{"compound": "Hf18Zr6N11F", "space_group": "No. 8", "method": "PBEsol", "density of states N(E) averaged over approximately EF ± 0.4 eV [states/eV per atom]": 0.659}